DFT results

formula & space group & system & method & result \\
\hline
Al$_5$Ni$_2$TaTi$_2$ & No. 127 & (101) slab, 3.6 Å thin film & PBEsol+DMFT & maximum dynamically screened moment of a d shell in the paramagnetic state 0.287 μ_B; largest equal-time local magnetic moment of any d shell 1.660 μ_B \\
HfRhPtAl & I-4m2 & - & PBEsol+DMFT & maximum dynamically screened moment of a d shell in the paramagnetic state 0.033 μ_B; largest equal-time local magnetic moment of any d shell 1.189 μ_B \\
TiVO4 & Pca21 & Cr substituting for V, 25% Cr & PBEsol+DMFT & maximum dynamically screened moment of a d shell in the paramagnetic state 2.884 μ_B; largest equal-time local magnetic moment of any d shell 3.045 μ_B \\
L12 CrPt3 & Pm-3m & (311) surface, 3.5 Å film & PBEsol+DMFT & maximum dynamically screened moment of a d shell in the paramagnetic state 4.101 μ_B; largest equal-time local magnetic moment of any d shell 4.228 μ_B \\
C54 TiSi2 & Fddd & Rh substituting for Ti, 12.5% Rh & PBEsol+DMFT & maximum dynamically screened moment of a d shell in the paramagnetic state 0.122 μ_B; largest equal-time local magnetic moment of any d shell 1.643 μ_B \\
SnRhTa$_4$ & No. 97 & - & PBEsol+DMFT & maximum dynamically screened moment of a d shell in the paramagnetic state 0.053 μ_B; largest equal-time local magnetic moment of any d shell 1.256 μ_B; quasiparticle mass enhancement factor m*/m$_b$ 1.011 \\
Ni$_2$Pt$_2$Co & No. 160 & - & PBEsol+DMFT & maximum dynamically screened moment of a d shell in the paramagnetic state 1.525 μ_B; largest equal-time local magnetic moment of any d shell 1.895 μ_B \\
BaMoSbO6 & P312 & (11-20) surface, 5.4 Å film & PBEsol+DMFT & maximum dynamically screened moment of a d shell in the paramagnetic state 0.442 μ_B; largest equal-time local magnetic moment of any d shell 1.620 μ_B; quasiparticle mass enhancement factor m*/m$_b$ 1.953 \\
FePt4Pd4 & I4/mmm & (110) surface, 11.6 Å film & PBEsol+DMFT & maximum dynamically screened moment of a d shell in the paramagnetic state 2.954 μ_B; largest equal-time local magnetic moment of any d shell 3.080 μ_B \\
SnNi$_6$Cr & No. 123 & Nb atom occupying a Cr lattice site (Nb$_{Cr}$), sublattice concentration 1/4 & PBEsol+DMFT & maximum dynamically screened moment of a d shell in the paramagnetic state 2.952 μ_B; largest equal-time local magnetic moment of any d shell 3.350 μ_B \\
Ga$_4$V$_2$Zr & No. 139 & - & PBEsol+DMFT & maximum dynamically screened moment of a d shell in the paramagnetic state 0.227 μ_B; largest equal-time local magnetic moment of any d shell 1.905 μ_B; quasiparticle mass enhancement factor m*/m$_b$ 1.233 \\
MnCs$_2$Br$_6$ & - & film with its surfaces parallel to the (111) planes, ~12 Å thick, indexed on the ordered crystal's axes, outermost Cs replaced by Tl & PBEsol+DMFT & maximum dynamically screened moment of a d shell in the paramagnetic state 3.355 μ_B; largest equal-time local magnetic moment of any d shell 3.562 μ_B \\